Simulation summary

Formula	Symmetry	Case	Method	Remark	Result
Sc2MnRu2Sn	P-3m1	-	AM05	-	density of states within about 0.2 eV of the Fermi level 0.544 states/eV per atom; spin polarisation near the Fermi level -52.32 %; largest spin moment on one atom 3.080 μB
Co2HfGa	P4/mmm	+3% biaxial strain parallel to (001)	LAK	-	density of states within about 0.2 eV of the Fermi level 0.230 states/eV per atom; mean Fermi velocity 4.904 10⁵ m/s; spin polarisation near the Fermi level 88.79 %; largest spin moment on one atom 0.926 μB
C15 TiCo2	Fd-3m	+1% biaxial strain parallel to (110)	LDA	-	density of states within about 0.2 eV of the Fermi level 1.419 states/eV per atom
Mo2CoB2	Immm	-	r²SCAN+rVV10	-	density of states within about 0.2 eV of the Fermi level 0.517 states/eV per atom
NbAuB	P-62m	-	LDA	-	density of states within about 0.2 eV of the Fermi level 0.712 states/eV per atom
Ti3NiN	Cmcm	-	optPBE-vdW	-	density of states within about 0.2 eV of the Fermi level 0.650 states/eV per atom
CaAu2	Imma	-	OFR2	-	density of states within about 0.2 eV of the Fermi level 0.311 states/eV per atom
Nb3Ru	Fm-3m	under 10 GPa	AM05	-	density of states within about 0.2 eV of the Fermi level 0.514 states/eV per atom; mean Fermi velocity 5.823 10⁵ m/s
RuPtAgAl	F-43m	-	PBEsol	-	density of states within about 0.2 eV of the Fermi level 0.948 states/eV per atom; mean Fermi velocity 3.284 10⁵ m/s; shear modulus (Hill average) 55.72 GPa; Young's modulus (Hill average) 153.4 GPa; elastic constant C11 240.2 GPa; elastic constant C12 189.6 GPa
Y3Au2In	P4/mmm	+2% biaxial strain parallel to (100)	vdW-DF-cx	-	density of states within about 0.2 eV of the Fermi level 0.689 states/eV per atom; energy relative to the unstrained cell 5.593 meV/atom; mean in-plane stress, positive in tension 2.110 GPa
VP	Cmcm	-	r2SCAN	-	density of states within about 0.2 eV of the Fermi level 0.646 states/eV per atom; mean Fermi velocity 2.915 10⁵ m/s
SrTiPt2Ga	I-4m2	-1.5% biaxial strain parallel to (001)	PBEsol	-	density of states within about 0.2 eV of the Fermi level 0.960 states/eV per atom; energy relative to the unstrained cell 3.390 meV/atom; mean in-plane stress, positive in tension -1.987 GPa
HfNbPd4	Pmmm	-	optB88-vdW	-	density of states within about 0.2 eV of the Fermi level 0.458 states/eV per atom
alpha-TiPd	-	-	r²SCAN+rVV10	-	density of states within about 0.2 eV of the Fermi level 1.034 states/eV per atom; mean Fermi velocity 3.337 10⁵ m/s
V8Pd	I4/mmm	under 3 GPa	LDA	-	density of states within about 0.2 eV of the Fermi level 1.046 states/eV per atom
PtGe	P213	-	PBEsol	-	density of states within about 0.2 eV of the Fermi level 0.333 states/eV per atom
HfRh2Zn	P4/mmm	-	LDA	-	density of states within about 0.2 eV of the Fermi level 0.142 states/eV per atom
HfTi2N2	Immm	under 2.5 GPa	vdW-DF3-opt2	-	density of states within about 0.2 eV of the Fermi level 0.402 states/eV per atom
Ag3Cu2In	P-6m2	-	HSE06	-	density of states within about 0.2 eV of the Fermi level 0.234 states/eV per atom
SrYCd4	I-4m2	-	r2SCAN	-	density of states within about 0.2 eV of the Fermi level 0.719 states/eV per atom
NiSn	P63/mmc	-	LDA	-	density of states within about 0.2 eV of the Fermi level 0.501 states/eV per atom; mean Fermi velocity 7.244 10⁵ m/s
Ba2SbZnN	P4/mmm	-	optB88-vdW	doubtful	density of states within about 0.2 eV of the Fermi level 0.624 states/eV per atom
CuNb2S5O	P1	-	PBEsol	-	density of states within about 0.2 eV of the Fermi level 0.285 states/eV per atom
WNi	Pmma	-	vdW-DF2	-	density of states within about 0.2 eV of the Fermi level 0.902 states/eV per atom; mean Fermi velocity 3.274 10⁵ m/s